Computed values

When a (001) film of Ca₃InGa (~8 Å thick ({110} of the parent tetragonal lattice), outermost Ca replaced by Ba) is calculated with DFT (LDA), the computed band gap is 0.00 eV.
We ran DFT-HSE06 on a Se atom occupying a S lattice site (site 1 of 2) in BaTi₄S₈ in R3̄m (3.12% Se doping) and found that its DOS near EF (about ±0.4 eV) is 0.369 states/eV per atom.
In the lab, ZrI2 (P21/m) shows a band gap of 0.1 eV (α (β-MoTe2 type), approximate, electrical). We ran r2SCAN+D3(BJ) on alpha-ZrI2 in P21/m and found that its computed band gap is 0.29 eV.
When Ti₃Fe₂Ga in P4/mmm is calculated with DFT-PBEsol, the enthalpy of formation is -0.44 eV atom⁻¹.
We ran optB86b-vdW on a Pb atom occupying a Li lattice site (next to 4 Li and 4 Si) in Li₂MgSi in F4̄3m (1/32 substitution) (remark: doubtful) and found that its net spin magnetization integrated over the cell is 0.004 Bohr magnetons and its largest on-site spin moment is 0.000 Bohr magnetons.
We ran PBEsol+DMFT on MnPdNi₆ in P6̄m2 and found that its largest paramagnetic-state d-shell local moment at long times is 3.715 Bohr magnetons and its largest instantaneous d-shell magnetic moment is 3.841 Bohr magnetons.
When NaLiMnI₂Br₂ in C2 is calculated with TASK (remark: doubtful), the directional harmonic mean hole mass ⟨1/mh*⟩⁻¹ is 2.362 mₑ.
When MgV₂Ir₃ in P4/mmm is calculated with r2SCAN+SOC (remark: doubtful: it includes the strain energy of another functional's geometry), the enthalpy of formation is -0.52 eV atom⁻¹.